gallium zinc oxide (amorphous, 1 Ga per 1 Zn), Zn atom (bonded to 4 O; 3.45 Å from the defect) at an O vacancy (charge +2; the missing O was bonded to 2 Ga and 1 Zn; nearest metals Ga at 2.7 Å, Ga at 3.2 Å, Ga at 3.3 Å, Zn at 3.4 Å and Ga at 3.5 Å) by r2SCAN (remark: not checked against measurements; a learned potential made the glass; includes a lasting rearrangement of the glass; without the cell's charged background, about 0.2 eV higher per unit of positive charge; with the core hole its sign may differ) → initial-state chemical shift of the Zn 1s binding energy from its mean in the defect-free film -0.24 eV, defect-induced initial-state shift in the Zn 1s binding energy of the same atom -0.09 eV
dissociation of adsorbed CH3CH2I into adsorbed CH2CH2I and H on CH2CHCH2-precovered Ru(0001) (2.9 CH2CHCH2 per nm²), surface cell area 1.02 nm² by rev-vdW-DF2 (remark: not checked against measurements; an adsorbed state may be short-lived) → reaction energy E_rxn, non-interacting separate adsorbates 0.33 eV
missing Si atom close to the SiO2/Si(111) heterointerface, 8.0 Å deep on the Si side of interface 1, 4 Si bonds at the site by HSE06 (remark: one site in one model; one charge is only metastable; this method missed its lab check) → vertical transition level relative to the Si valence band maximum, q = +2 → +1 0.03 eV, E(q = +1, geometry of q = +2) − E(q = +1, relaxed geometry) 0.20 eV, configuration-coordinate difference ΔQ between the +2 and +1 charge states 6.0 amu^½ Å
(101)-oriented alpha-cristobalite SiO2 with 4.9 Q3 Si-OH surface sites per nm², band of the Hf-O stretch of O bonded to C and Hf (mixed with the Hf-C stretch of CH3 bonded to Hf; one mode per cell) at the reacting site after the step O-H* + Hf(MeCp)2Me(OMe) → O-Hf(MeCp)Me(OMe)* + MeCpH, cell area 1.6 nm² by r2SCAN+rVV10 (remark: not checked against measurements; the product may have lower forms) → out-of-plane IR intensity per cell 3.0 km/mol